Simulation summary

transition-state theory on optB88-vdW//r2SCAN+rVV10 (no better than guessing on published processes) gives the initial uptake of MoO2Cl2 after the inhibitor (dimethylamino)trimethylsilane (100 Pa; a full layer wherever it stays) on bare Mo(110) versus bare amorphous HfO2 (under 10 Pa of precursor) (remark: r2SCAN+rVV10 missed its lab check on sticking probabilities; first steps on ideal surfaces, not a film's selectivity; one patch of a glass that a learned potential made; the limits are for a further step that takes 1 s or no time; this approach missed its lab check on selectivity; uptake on Mo(110) may be too high; uptake on bare HfO2 is rough) a lower limit of log10 of the uptake rate on Mo(110) over that on bare HfO2 (250 °C) of 0.0, a lower limit of log10 of the uptake rate on Mo(110) over that on bare HfO2 (400 °C) of 0.0, a lower limit of log10 of the uptake rate on Mo(110) over that on bare HfO2 (550 °C) of 0.0, a upper limit of log10 of the uptake rate on Mo(110) over that on bare HfO2 (250 °C) of 5.3, a upper limit of log10 of the uptake rate on Mo(110) over that on bare HfO2 (400 °C) of 8.0 and a upper limit of log10 of the uptake rate on Mo(110) over that on bare HfO2 (550 °C) of 2.2.